First-principles data

CoMnNbHf [F-43m], V_Mn×, 32-atom cell by r²SCAN => density of electronic states g(E) within roughly 0.4 eV on either side of the Fermi level 0.561 states/eV per atom, spin polarization P close to the Fermi level 45.21 %, M_tot per cell 8.323 Bohr magnetons, maximum spin magnetic moment on a single atom 1.519 Bohr magnetons
Ta8Pt [I4/mmm] by HSE06 (remark: doubtful: it includes the strain energy of another functional's geometry) => ΔHf -0.25 eV atom⁻¹
RbMg4Sb3 [P4/mmm], neutral Mg vacancy, 32-atom cell by PBEsol => average nearest-neighbor outward relaxation at the defect site -0.046 Å, greatest distance moved by any host atom 0.096 Å
V2Zr3C5 [R-3m], v_Zr× (site 1 of 2), 40-atom cell by HSE12s => density of electronic states g(E) within roughly 0.4 eV on either side of the Fermi level 0.278 states/eV per atom
RhSr2BaO5 (100) [Immm], 5.7 Å film by HSE06 (remark: doubtful) => electron affinity 2.77 eV
BiScSr2O6 (010) [P21/c], 5.8 Å film by PBEsol => electron affinity 3.76 eV
Ta2CN (110) [Cmc21], 8.2 Å film by mBEEF => work function Φ 2.97 eV
Au2K8TeCl5 [Fmm2], close pair by HSE06 (remark: doubtful: it includes the strain energy of another functional's geometry) => pair interaction energy E_int (negative values indicate attraction) -2.338 eV
PdNiGe [P4/nmm], As substituting for Ge, 1 in 8 by r²SCAN => substitution energy 0.40 eV
CdRbSbBr6 [P312] by PET-OMat-S (machine-learned potential) => bulk modulus K 11 GPa
Al4GaAs2Sb3 (100) [I-4m2], 8.4 Å film by r²SCAN+SOC (remark: doubtful: it includes the strain energy of another functional's geometry) => surface energy σ 0.66 J m-2
NdRbS2 [R-3m] by r²SCAN => computed energy band gap 1.34 eV
Ag2Au8Sc (100) [C2/m], 14.3 Å film by HSE06 (remark: doubtful: it includes the strain energy of another functional's geometry) => surface energy σ 0.95 J m-2
Ga2Ni5Sb (100) [I4/mmm], 7.5 Å film by LDA => work function Φ 4.76 eV
Pt6Ir4AlCo [Amm2] by PBEsol+DMFT (remark: not the ground state) => computed energy band gap 0.00 eV
VSr2N3 [C2/c], Sn_V, 1 in 4 by PBEsol => substitution energy 5.65 eV
Al3Pt2Sr2 [C2/m] by r²SCAN+SOC (remark: doubtful: it includes the strain energy of another functional's geometry) => ΔHf -0.89 eV atom⁻¹
ZrPt7Si2 [I4/mmm], (100) surface, 4.0 Å film by optB88-vdW => work function Φ 5.22 eV
Pd3V (0001) [P63/mmc], 8.8 Å film by HSE06 => computed energy band gap 0.00 eV
Ga4Zn5Ag [R-3m] by BEEF-vdW (remark: doubtful) => density of electronic states g(E) within roughly 0.4 eV on either side of the Fermi level 0.277 states/eV per atom
CoMoV2 [Fm-3m], neutral vanadium on the Co site, 32-atom cell by r²SCAN => average nearest-neighbor outward relaxation at the defect site 0.001 Å, greatest distance moved by any host atom 0.024 Å
TaHf2Si2 (100) [P4/mbm], 10.2 Å film by PBEsol => surface energy σ 2.87 J m-2
Ag2Ti (10-11) [P6/mmm], 8.9 Å film by rev-vdW-DF2 => density of electronic states g(E) within roughly 0.2 eV on either side of the Fermi level 1.107 states/eV per atom
Ir2UGe2 [P4/nmm] by PBEsol (remark: not the ground state) => lattice parameter a 4.141 Å, unit-cell parameter c 10.06 Å, mass density 14.78 g/cm3, average nearest-neighbor distance 2.563 Å, minimum distance between any two atoms 2.369 Å [experiment: a = 4.156, c = 9.773 Å (HT modification, CaBe2Ge2 type)]